At the LC-ωPBE-D3(BJ)/SMD//B3LYP-D4 with no outer waters level, the half-cell reaction [RuF(OH)₂(H₂O)₃]⁺ + H⁺ + e⁻ → [RuF(OH)(H₂O)₄]⁺ in water (remark: the same calculation in ωB97M-V/SMD missed its lab check; the method's mean absolute error on like measurements is 0.44 V) shows an E⁰ vs. standard hydrogen electrode of 1.12 V. At the r2SCAN with HSE06 band edges + a polaron self-interaction correction level, Na on Cd's site in zinc-blende CdS [F-43m] (remark: may be too deep; a charge may not be stable; this method missed its lab check) shows a transition level ε(-1/0) measured from the VBM of 0.41 eV and a transition level ε(-1/0) measured down from the CBM of 1.70 eV. Measurements on CdS (P63mc) find a defect level above the valence band of 169 meV (for Na, acceptor, substitutional) and a defect level above the valence band of 169 meV (for Na, acceptor, cation site). At the B2GP-PLYP-D3(BJ)//ωB97X-D3(BJ) level, the gas-phase dissociative ionization e⁻ + dmbd → CH3CCH2⁺ + CH3CCH2 + 2 e⁻ (parent molecule: 2,3-dimethyl-1,3-butadiene) (remark: this method's mean absolute error is over its lab check's limit) shows a 0 K thermochemical threshold energy of 12.06 eV. According to r2SCAN+rVV10, the reaction O-H* + GaMe3 → O-GaMe2* + CH4 (first ligand exchange) on hydroxylated monoclinic ZrO₂(1̄11) surface with a bridging OH density of 4.5 nm⁻² (1.33 nm² supercell) has a difference in zero-point energy between the transition state and the adsorbed state of -0.10 eV, a zero-point vibrational contribution to the energy of the activated complex, relative to the separated reactants of -0.03 eV, a zero-point correction to E_ads before reaction of 0.07 eV and a zero-point energy correction to the reaction energy from the separated reactants to the separated products of 0.04 eV. According to r2SCAN+rVV10, an adatom of F on free-standing monolayer 1T-PtS2 (remark: not checked against measurements) has a binding energy of the free neutral atom to the sheet (positive if bound) of 1.80 eV. At the r2SCAN+rVV10//rev-vdW-DF2 level, BO adsorbed on Si-terminated tetragonal WSi2(112) (remark: the same calculation in rev-vdW-DF2 missed its lab check) shows a ΔE_f (vs. BH₃(g), H₂O(g), H₂(g)) of -1.75 eV. At the DFT-r2SCAN level, a Ga atom (bonded to 4 O; 2.91 Å from the defect) at an O vacancy holding two H (charge +2; as one H on metal and a hydroxyl; the missing O was bonded to 1 In, 1 Ga and 2 Zn; nearest metals Ga at 1.9 Å, Zn at 2.0 Å, Zn at 2.2 Å, In at 3.1 Å and Ga at 3.5 Å) in a-In–Ga–Zn–O with cation ratio In:Ga:Zn = 1:3:6 (remark: such values missed their lab check; a learned potential made the glass) shows a nuclear quadrupole coupling constant C_Q of ⁷¹Ga of -17.7 MHz and a quadrupolar asymmetry of 0.86. At the ωB97M-V//ωB97X-D3(BJ) level, gaseous HfCpBr2⁺ (cation of: dibromo(cyclopentadienyl)hafnium) shows a lowest-energy spin multiplicity of 1.